First-principles data

When (Gd, F) co-doped anatase TiO2 (1 Gd_Ti + 1 F_O in 8 f.u.) (lowest arrangement found, stress-free, space group Cm, the ideal anatase cell's axes a ≤ b) is calculated with r²SCAN+rVV10 (remark: this method missed its lab check; the cell is polar, so this may be a frozen ferroelectric's response), the soft-mode share of the c-axis lattice permittivity is 0.31.
When perovskite-type SrTiO3 in which tin replaces 3 of the titanium atoms in 8 formula units (one quasi-random cell, stress-free, space group P1, pseudocubic axes a ≤ b ≤ c) is calculated with r²SCAN+rVV10 (remark: this method missed its lab check; functionals disagree on how polar it is; the cell is polar, so this may be a frozen ferroelectric's response; omits the quantum motion that keeps real SrTiO3 non-polar), the soft-mode share of the c-axis lattice permittivity is 0.15.
When anatase TiO2:In,Mo (2 In and 1 Mo at Ti sites, 8-formula-unit cell) (lowest arrangement found, stress-free, space group P1, the ideal anatase cell's axes a ≤ b) is calculated with DFT-LDA (remark: the same calculation in r2SCAN+rVV10 missed its lab check; the cell is polar, so this may be a frozen ferroelectric's response), the soft-mode share of the c-axis lattice permittivity is 0.15.